Computed values

Formula & Space group & System & Method & Remark & Result \\
\hline
gallium mononitride & - & point defect Zn_{Ga}, N_defect = 1e20 cm^-3, charge state -1, free-carrier scattering omitted & HSE06 (partly with r2SCAN force constants) + T-matrix and Boltzmann transport & the same calculation in r2SCAN missed its lab check on dopants that give free carriers; the defect's scattering is probably a little low & mean phonon-defect scattering rate from the force-constant change alone (1 THz) 0.012 ns⁻¹; mean phonon-defect scattering rate from the force-constant change alone (1.5 THz) 0.060 ns⁻¹; mean phonon-defect scattering rate from the force-constant change alone (2 THz) 0.19 ns⁻¹; mean phonon-defect scattering rate from the force-constant change alone (3 THz) 1.4 ns⁻¹; mean phonon-defect scattering rate from the force-constant change alone (4 THz) 14 ns⁻¹; mean phonon-defect scattering rate from the force-constant change alone (6 THz) 28 ns⁻¹ \\
monoclinic hafnium(IV) oxide & P21/c & point defect Ni_{Hf}, charge -2, spin 1, about C1 symmetry, nucleus: Ni with 4 O at 1.97 to 2.20 Å, part of the defect and with the most spin & r2SCAN on HSE06 geometries & not checked against measurements & quadrupole coupling eQVzz/h of ⁶¹Ni 5.88 MHz \\
interstitial O2 in an amorphous In–Ga–Zn oxide with atomic ratio In:Ga:Zn = 5:1:6 & - & adjacent to a void, where the charge 0 state is a triplet O2 molecule with no metal bound to either O, Fermi energy at the conduction band edge, relative to gaseous O2 & HSE06 hybrid DFT & a learned potential made the glass; not checked against measurements, and a related check on crystals missed; without dispersion; one site in one model & formation energy (charge 0) 0.79 eV; formation energy (charge -1) 0.11 eV; formation energy (charge -2) 0.39 eV \\
Hf0.5Zr0.5O2 (Pca2₁) doped with Ti at 3.12% of the cation sublattice & - & zero stress, single Zr16Hf15TiO64 SQS, single domain, axis 1 ∥ long axis, axis 3 ∥ P (fluorite reference) & HSE06 hybrid DFT & not checked against measurements & piezoelectric constant e33 -1.55 C/m²; piezoelectric constant e31 -2.44 C/m²; piezoelectric constant e32 -1.85 C/m²; piezoelectric constant e15 -0.44 C/m²; piezoelectric constant e24 0.55 C/m² \\
gas-phase ligand exchange Ir(MeCp)(chd) + AlH3 → IrH(chd) + AlH2(MeCp) & - & chd: 1,3-cyclohexadiene & ωB97X-D3(BJ) & - & Ir-C distance (reacting bond in the first reactant) 2.18 Å; Ir-C Mayer bond order (reacting bond in the first reactant) 2.12; Hirshfeld charge on the Ir in the first reactant 0.15 e; Al-H distance (reacting bond in the second reactant) 1.59 Å; Al-H Mayer bond order (reacting bond in the second reactant) 0.95; Hirshfeld charge on the Al in the second reactant 0.49 e \\
intermediate of the gas-phase ligand exchange Ni(acac)2 + AlH3 → NiH(acac) + AlH2(acac) & - & triplet, with both the old and the new bonds; acac: acetylacetonate & PW6B95-D3(BJ)//ωB97X-D3(BJ) & not checked against measurements; a ground state's spin is unsure & enthalpy at 298 K relative to the separated reactants -151.0 kJ/mol \\
cleavage of the Si–C bond in SiF3-CH3, a molecular model of low-k organosilicate glass, by the OH⁻ ion in water & - & 1 further explicit water, etchant at 1 mol/L, associative path & DLPNO-CCSD(T)/CBS//B3LYP-D4 plus ωB97M-V/SMD solvation & this method missed its lab check; with so few waters the separated reactants lie too high, so the etchant seems too reactive & Gibbs energy of the reactant complex relative to the separated reactants (25 °C) 30.3 kJ/mol; Gibbs energy of the first transition state relative to the separated reactants (Si-O forms and H transfer, 25 °C) 33.7 kJ/mol; Gibbs energy of the intermediate relative to the separated reactants (adduct, 25 °C) -72.1 kJ/mol; Gibbs energy of the second transition state relative to the separated reactants (Si-O forms, Si-C breaks and H transfer, 25 °C) 81.3 kJ/mol; Gibbs energy of the product complex relative to the separated reactants (25 °C) -178.9 kJ/mol \\
YZn5 & P6/mmm & r2SCAN structure & PBEsol + Boltzmann transport with a constant mean free path & the same calculation in r2SCAN missed its lab check & ordinary weak-field Hall coefficient at 295 K (negative if electron-like) (field along a) 2.01 ×10⁻¹⁰ m³/C; ordinary weak-field Hall coefficient at 295 K (negative if electron-like) (field along c) 2.49 ×10⁻¹⁰ m³/C; ordinary weak-field Hall coefficient at 295 K (negative if electron-like) (averaged over directions) 2.17 ×10⁻¹⁰ m³/C \\